TiTaC2 (R-3m), (10-10) face, t_film = 5.4 Å
functional: DFT (PBEsol)
average nearest-neighbor distance: 2.012 Å
slab thickness between the outermost nuclei: 4.209 Å
min. internuclear distance: 1.999 Å

ordered PbHf0.5Ti0.5O3 (P4mm)
functional: HSE06 hybrid DFT
remark: doubtful: the step to a band edge, which was taken from another method's bands, may not hold here
calculated bandgap: 3.77 eV

Li2Sr2CTe (Pmn21), (100) surface, 4.1 Å film
functional: DFT (PBEsol)
E_vac − E_CBM: 2.17 eV

MoN (P6_3/mmc), (10-10) face, t_film = 9.9 Å
functional: DFT (PBE)
DOS near EF (about ±0.2 eV): 0.504 states/eV per atom

TaC, (110)-cut slab, approximately 8 Å thick, with Nb on the outermost Ta sites
functional: optB88-vdW
work function Φ: 4.34 eV

Ni3Sn2Sb2 (C2/m), (001) surface, 10.2 Å film
functional: PW91
work function Φ: 4.30 eV

ordered W0.5Mo0.5Se2 (Pmma), two-dimensional crystal, 2 monolayers
functional: PBE+D3(BJ)
E_vac − E_VBM: 5.00 eV

SrSnP (P4/nmm), (100) face, t_film = 8.6 Å
functional: r2SCAN meta-GGA
surface energy σ: 0.75 J/m^2

ordered W0.5Mo0.5Si2 (C2/m), (100) face, t_film = 7.9 Å
functional: DFT (PBE)
work function Φ: 4.48 eV

ordered Sn0.5Ge0.5O2 (Cmmm), (010) face, t_film = 9.8 Å
functional: HSE06@PBE
calculated bandgap: 2.44 eV

Sr3In (Fm-3m)
functional: DFT (PBE)
DOS near EF (about ±0.4 eV): 0.766 states/eV per atom
G_Hill: 7.78 GPa
isotropic Young's modulus in the Voigt–Reuss–Hill (VRH) scheme: 20.29 GPa
elastic stiffness coefficient c11: 21.37 GPa
elastic stiffness coefficient c12: 15.10 GPa
elastic stiffness coefficient c44: 14.05 GPa

filled skutterudite LaOs4P12, phosphorus-site arsenic, 1 of 24 replaced
functional: DFT (PBE)
remark: doubtful
DOS near EF (about ±0.4 eV): 0.237 states/eV per atom

ordered In0.625Ga0.375P0.375Sb0.625 (Pm)
functional: DFT (PBEsol)
ΔHf: -0.09 eV/atom

CdI2-type VTe2
functional: PBE+D3(BJ)
ΔHf: -0.30 eV/atom

L11 PtAg (R-3m), silver-site lithium, dopant: Li, 12.5%
functional: vdW-DF2
DOS near EF (about ±0.4 eV): 0.427 states/eV per atom

Sn3STe2 (P-3m1), neutral Sn vacancy (next to 3 S and 3 Te), 24-atom cell, from the pure elements
functional: DFT (PBE)
remark: doubtful
defect formation enthalpy ΔHf: 0.51 eV